Computed values

Cu3Al(001) [Pmmn] covered by TiN(100) [Fm-3m]; r2SCAN+rVV10; work per unit area to separate the interface into two free surfaces: 1.66 J/m²; shortest interfacial contact distance: 2.03 Å; junction contact potential: -1.95 eV
NbRuSb(110) [F-43m] covered by PbSe(110) [Fm-3m]; r2SCAN+rVV10; work per unit area to separate the interface into two free surfaces: 1.94 J/m²; shortest interfacial contact distance: 2.54 Å; potential step due to the interface dipole: -0.280 eV